## 4H-SiC [P63mc], Ga on Si's site next to Ga on Si's site, 4H polytype, charge -1, spin 1/2, on the hexagonal site of Si and the hexagonal site of Si, about Cs symmetry, nucleus: C with 2 Si at 1.82 to 1.83 Å and 2 Ga at 2.01 to 2.03 Å, with the most spin
hybrid DFT (HSE06) results
A(¹³C) principal value (smallest in magnitude): -6.31 MHz
¹³C hyperfine principal value A2 (intermediate in magnitude): -7.59 MHz
¹³C hyperfine tensor eigenvalue with the largest absolute value: 96.9 MHz
core contribution to A_iso(¹³C): -40.6 MHz

## cubic diamond (carbon), substitutional Rh dopant (Rh_C), charge 0, spin 1/2, about C3v symmetry, nucleus: C with 4 C at 1.52 to 1.55 Å, 5.44 Å from the atom with the most spin, mean of 3 alike
hybrid DFT (HSE06) results
A(¹³C) principal value (smallest in magnitude): 9.78 MHz
¹³C hyperfine principal value A2 (intermediate in magnitude): 9.92 MHz
¹³C hyperfine tensor eigenvalue with the largest absolute value: 13.2 MHz
core contribution to A_iso(¹³C): -0.86 MHz